Calculated properties

We ran DFT-r2SCAN on fcc copper and found that its mass density is 9.23 g cm⁻³, its ΔE vs. competing phases is 0 meV atom⁻¹, its cohesion energy is 3.89 eV/atom and its DOS at the Fermi level is 0.28 per eV per atom. When it is measured, the density is 8900 kg/m³ (300 K) and the cohesive energy is 3.53 eV per atom (sublimation energy).